ωB97M-V/C-PCM//B3LYP-D4 run on Si–Ge bond oxidation in SiH₂(GeH₃)-GeH₃ (SiGe model cluster) by aqueous HO₂⁻, 4 extra explicit H2O, [etchant] = 1 M, multistep oxidation pathway (remark: this method missed its lab check; ωB97M-V's barriers for Ge and SiGe are far above those from measured etch rates) finished: Gibbs energy barrier at 25 °C (largest rise from the reactants or any minimum reached first) = 39.3 kJ/mol, log10 of the Eyring rate per bond in s⁻¹ (25 °C, 1 mol/L of etchant) = 5.9
PBE0-D3(BJ)//ωB97X-D3(BJ) run on the gas-phase protolysis TiH3Cl + H2 → TiH4 + HCl (remark: the same calculation in ωB97M-V missed its lab check on transition metals' reaction enthalpies) finished: reaction enthalpy at 298 K = 202.9 kJ/mol
r2SCAN+rVV10 + transition-state theory with a kT/h prefactor run on single oxygen vacancy near the interface between (100)-oriented orthorhombic HfO₂ and the amorphous SiO₂ beneath it, 0.3 Å into the orthorhombic HfO2 from interface 1, total charge 0, reaction: the O vacancy + H2 → 2 H on its cations (remark: one path at one site in one model; the bonds that change differ from those named; not checked against measurements) finished: log10 of the zero-point-corrected forward rate per second (at 125 °C) = -4.1, log10 of the zero-point-corrected forward rate per second (at 400 °C) = 3.1, log10 of the zero-point-corrected reverse rate per second (at 125 °C) = -8.8, log10 of the zero-point-corrected reverse rate per second (at 400 °C) = 0.3
r2SCAN molecular dynamics run on Si0.5Ge0.5(100)-(2×1), with one H on each dimer atom, then modified (H replaced by F: 0.8 per nm²), recoil ejection of SiF from the surface, kick along the outward normal to the group SiF as a whole, which has 2 Si-Si and 1 Si-Ge bonds to the surface and whose Si lies 1.57 Å below the highest atom, 1.22 nm² cell at 0 K, one trajectory after a recoil of 8.598 eV finished: rise of the SiF (at 8.8 fs) = 0.51 Å, rise of the SiF (at 19.3 fs) = 1.06 Å, rise of the SiF (at 29.8 fs) = 1.50 Å, rise of the SiF (at 44.8 fs) = 2.05 Å, rise of the SiF (at 59.8 fs) = 2.53 Å, rise of the SiF (at 77.8 fs) = 3.04 Å
rev-vdW-DF2//r2SCAN+rVV10 run on fluorinated α-Al₂O₃(0001) with 15.3×10¹⁴ F/cm², ligand transfer F* + Al(C2H5)3 → C2H5* + AlF(C2H5)2, which hands C2H5 to a top Al atom (originally bonded to 3 O and 3 F), 1.37 nm² surface cell (remark: r2SCAN+rVV10 missed its lab check on barriers; a surface atom is also pulled from its site) finished: activation barrier (from the adsorbed state) = 1.48 eV, transition-state energy (relative to the separated reactants) = 0.99 eV, reverse barrier (from the adsorbed products) = 0.87 eV
LDA on r2SCAN+rVV10 geometries run on a shorted capacitor of wurtzite Al0.67Sc0.33N (0001) between W(110) electrodes, 8 cation planes thick, ordered alloy with zigzag chains of the rarer cation, bcc W strained to fit the film, abrupt single-domain model, with 2/3 N added for each outermost cation at its top interface, polarized away from the top interface (remark: the same calculation in HSE06 missed its lab check; an electrode reconstructed) finished: electron barrier (interface that the polarization points away from) = 1.55 eV, electron barrier (interface that the polarization points toward) = 1.10 eV, hole barrier (interface that the polarization points away from) = 1.16 eV, hole barrier (interface that the polarization points toward) = 1.61 eV
rev-vdW-DF2 run on Al(N(CH3)2)(dmap) adsorbed on Al-terminated Ni2Al3(10-11), dmap: 1-dimethylamino-2-propoxide finished: shortest bond from adsorbate Al to surface Al = 2.46 Å, shortest bond from adsorbate O to surface Al = 1.95 Å, shortest bond from adsorbate N to surface Al = 2.13 Å, longest C-C bond length within the adsorbate = 1.53 Å, Al-O bond length within the adsorbate = 1.87 Å, C-O bond length within the adsorbate = 1.45 Å
rev-vdW-DF2 run on surface reaction CF₃CHO_ads → CF₃CO_ads + H_ads on Ir(111) with 2.9 × 10¹⁴ cm⁻² of preadsorbed I, surface cell area 1.03 nm² (remark: this method missed its lab check on clean surfaces' barriers; any barrier to entering the layer is left out; only an estimate, as no saddle converged) finished: energy of the transition state relative to the gas-phase reactant = -1.08 eV
LC-ωPBE-D3(BJ)/SMD//B3LYP-D4 run on the aqueous cleavage of the Ge-Ge bond of GeH3-GeH3 (a cluster model of germanium) by water (helped by H3PO4), 3 further explicit waters, etchant at 1 mol/L, direct path with no adduct (remark: this method missed its lab check) finished: Gibbs energy of the reactant complex relative to the separated reactants (25 °C) = 21.0 kJ/mol, Gibbs energy of the first transition state relative to the separated reactants (Ge-O forms, Ge-Ge breaks and H transfer, 25 °C) = 187.6 kJ/mol, Gibbs energy of the intermediate relative to the separated reactants (with the bond broken and a new group on the center, 25 °C) = 184.8 kJ/mol, Gibbs energy of the second transition state relative to the separated reactants (2 H transfers, 25 °C) = 181.1 kJ/mol, Gibbs energy of the product complex relative to the separated reactants (25 °C) = 37.9 kJ/mol
binary-encounter-Bethe (BEB) theory on Hartree-Fock orbitals with an ωB97M-V threshold run on gaseous GaH2(NHtBu), name: (tert-butylamido)dihydridogallium (remark: this method missed its lab check) finished: peak total electron-impact ionization cross section = 16.5 Å²
RPBE//rev-vdW-DF2 run on decomposition of adsorbed SiICH₂CHCH₂ to adsorbed CH₂CHCH₂ and adsorbed SiI on Co/Si-terminated CoSi₂(110) (remark: the surface itself rearranges) finished: activation barrier from the adsorbed reactant = 0.95 eV
r2SCAN run on amorphous In-Zn mixed oxide with a molar In-to-Zn ratio of 2:1, O atom (bonded to 2 In and 2 Zn; 3.78 Å from the defect) at interstitial H (charge +1; as a hydroxyl; nearest metals In at 2.6 Å, In at 2.6 Å, In at 2.7 Å, Zn at 2.8 Å and Zn at 2.9 Å) (remark: not checked against measurements; a learned potential made the glass; without the cell's charged background, about 0.2 eV higher per unit of positive charge; with the core hole its sign may differ) finished: initial-state O 1s binding-energy shift (relative to its element's mean in the defect-free film) = 0.25 eV, initial-state O 1s binding-energy shift (relative to the same atom without the defect) = -0.01 eV